| Formula | Symmetry | Method | Atomic volume [A^3/atom] |
|---|---|---|---|
| In$_{2}$Au$_{4}$Mg | #139 | r²SCAN | 20 |